Computed values

Formula, Symmetry, System, Method, Remark, Result
tetragonal Ti5Si3, I4/mcm, -, DFT (PBEsol), -, electronic density of states near the Fermi level (within about 0.4 eV) 1.021 states/eV per atom
Ca2VN3, Cmc21, "neutral V interstitial, 36-atom cell, from the pure elements", r²SCAN+rVV10, doubtful: it includes the strain energy of another functional's geometry, E_form 3.1 eV
LaYSc2O8, Cm, -, DFT (PBEsol), doubtful: two programs disagree under PBEsol, harmonic average of the effective mass of holes over crystal directions 2.177 mₑ
hexagonal ScNiAl, P-62m, "(10-10) face, t_film = 17.7 Å", MACE-MPA-0 (machine-learned potential), -, surface formation energy 1.6 J/m^2
monoclinic Hf2TiMoSi2, P2_1/m, "(010) face, t_film = 10.5 Å", DFT (PBEsol), -, work function φ 3.8 eV
hexagonal Ca2VIr3, P6_3/mmc, "neutral v_V defect, 36-atom supercell", HSE03, -, electronic density of states near the Fermi level (within about 0.4 eV) 0.542 states/eV per atom
orthorhombic Sr3CaFePtO8, Amm2, -, r2SCAN meta-GGA, -, mass per unit volume 6.056 g/cm3; mean nearest-neighbour (NN) spacing 2.083 Å; unit cell dimension a 5.526 Å; lattice constant b 5.483 Å; unit-cell parameter c 12.34 Å; Sr–neighbour distance averaged over the 9 closest atoms 2.673 Å
Sr2Zn3SnGe4, P-4m2, "neutral Zn-on-Ge antisite (site 1 of 3), 30-atom cell, from the pure elements", r2SCAN meta-GGA, doubtful, E_form 0.3 eV
triclinic Ag3Zn4Al4, P-1, "(100) face, t_film = 9.4 Å", PET-OMAD-S (machine-learned potential), -, surface formation energy 1.1 J/m^2
tetragonal Y2Ru3RhSi4, P-4m2, -, r2SCAN meta-GGA, -, unit cell dimension a 4.132 Å; unit-cell parameter c 9.651 Å
Rb2LaOsO6, Fm-3m, "Ba substituting for La, 1 in 4", DFT (PBEsol), -, electronic density of states near the Fermi level (within about 0.4 eV) 0.389 states/eV per atom
tetragonal Ti2IrAl8, P4/mmm, -, HSE06 hybrid DFT, -, calculated band gap 0.0 eV
MgPt8, I4/mmm, "(110) surface, 5.9 Å film", HISS, -, electronic density of states near the Fermi level (within about 0.2 eV) 0.580 states/eV per atom
Mg4Co, I4/m, "neutral Mg interstitial, 60-atom cell", r2SCAN meta-GGA, -, maximum atomic displacement in the host lattice 2.555 Å
AgCuTl2Cl6, I4/mmm, -, HSE06 hybrid DFT, -, electronic density of states near the Fermi level (within about 0.4 eV) 0.147 states/eV per atom
orthorhombic AgInS2, Pmn2_1, -, DFT (PBEsol), -, electronic density of states near the Fermi level (within about 0.2 eV) 0.063 states/eV per atom
trigonal SrCaAu2Zn2, P-3m1, "(11-20) face, t_film = 11.3 Å", HSE06 hybrid DFT, -, work function φ 3.3 eV
tetragonal Sc2ZrIr9, P4/mmm, "neutral Ir_Sc defect, relative to the pure elements, supercell of 24 atoms", r2SCAN meta-GGA, -, E_form 2.3 eV
SrBi2O4, R-3m, "sheet, 1 layer", HSE06+D3, -, ionization energy 5.0 eV
cubic HfPdAgAl, F-43m, "(110) face, t_film = 9.1 Å", r2SCAN meta-GGA, -, calculated band gap 0.0 eV
tetragonal CaRuRhC2, I-4m2, "(100) face, t_film = 14.8 Å", SOGGA, -, electronic density of states near the Fermi level (within about 0.2 eV) 0.381 states/eV per atom
tetragonal RaPo3, P4/mbm, "(100) face, t_film = 4.1 Å", HSE06 hybrid DFT, -, surface formation energy 0.3 J/m^2
L12 CrPt3, Pm-3m, "Sn substituting for Cr, 1 in 8", HSE06 hybrid DFT, doubtful, net spin magnetization integrated over the cell 23.04 μB
Fe5Ge3, Im-3m, -, PBEsol+DMFT, -, largest screened d-shell local moment in the paramagnetic phase 2.311 μB; largest instantaneous d-shell magnetic moment 2.569 μB